Q: What does HSE give for Co4RuZr5 (110) (space group P4/mmm) (t_film = 9.0 Å) (remark: doubtful: it includes the strain energy of another functional's geometry)?
A: The surface energy is 2.2 J/m^2.

Task: estimate the r²SCAN result for TaW2Mo (space group P4mm).
Answer: a-axis length 3.190 Å, c 6.397 Å, density ρ 16.45 g/cm^3, average nearest-neighbor distance 2.753 Å and shortest interatomic contact 2.744 Å

Task: estimate the r²SCAN result for a hafnium substitutional on strontium (site 1 of 2) in CuSr2Ba (space group R3m) (1 of 14 replaced).
Answer: average DOS within approximately ±0.4 eV of the Fermi level 1.060 states/eV per atom

Q: What does r²SCAN give for a bromine substitutional on fluorine (2-fold site) in Ag3FeF7 (space group Cmmm) (with 7.14% bromine) (remark: not the ground state)?
A: The average distance from the dopant site to its 2 nearest neighbors is 2.647 Å and the ΔV/V (per-atom volumes) is 6.094 %.